[r2SCAN+rVV10] Mn3Cs2Se4 (No. 72), neutral vacancy on the manganese sublattice (site 1 of 2), 36-atom cell, μi = μi(pure element) (remark: not the ground state; doubtful: it includes the strain energy of another functional's geometry): formation enthalpy = 2.59 eV
[PET-OMat-S (machine-learned potential)] AlSi2O6 (C222), neutral Al vacancy, 36-atom cell, from the pure elements: formation enthalpy = 13.27 eV
[PBEsol] In2Al5Sb7 (I-4m2), neutral Cu interstitial, 28-atom cell, from the pure elements: formation enthalpy = 1.29 eV
[mBEEF] Na2SO3 (P-3), neutral O vacancy, 36-atom cell, from the pure elements (remark: doubtful: it includes the strain energy of another functional's geometry): formation enthalpy = 4.30 eV
[MACE-MPA-0 (machine-learned potential)] Ni3Au2CuSn6 (P-31m), neutral Au interstitial, 36-atom cell, from the pure elements: formation enthalpy = -0.05 eV
[HSE06] LaMgSi2 (No. 141), neutral magnesium-on-silicon antisite (3-fold site), 32-atom cell, μi = μi(pure element) (remark: doubtful: it includes the strain energy of another functional's geometry): formation enthalpy = 0.79 eV
[r2SCAN] SnNi8Mg3 (No. 8), neutral vacancy on the nickel sublattice (site 3 of 4), 36-atom cell, μi = μi(pure element): formation enthalpy = 1.18 eV
[PBEsol] Ga8N3P3Sb2 (Pm), neutral Li interstitial, 32-atom cell, from the pure elements: formation enthalpy = -0.80 eV
[HSE06] AlTa6Ge (No. 200), neutral aluminum-on-germanium antisite, 32-atom cell, μi = μi(pure element) (remark: doubtful: it includes the strain energy of another functional's geometry): formation enthalpy = 0.43 eV
[HSE06] InZr4Ge (No. 124), neutral indium-on-zirconium antisite, 24-atom cell, μi = μi(pure element) (remark: doubtful: it includes the strain energy of another functional's geometry): formation enthalpy = 0.88 eV
[PET-OMAD-S (machine-learned potential)] Sc2MgBr6 (No. 12), neutral scandium self-interstitial, 27-atom cell, μi = μi(pure element) (remark: doubtful: it includes the strain energy of another functional's geometry): formation enthalpy = 1.62 eV
[LAK] Al4Ga3As7 (No. 44), neutral vacancy on the aluminum sublattice (site 2 of 2), 28-atom cell, μi = μi(pure element) (remark: doubtful: it includes the strain energy of another functional's geometry): formation enthalpy = 4.20 eV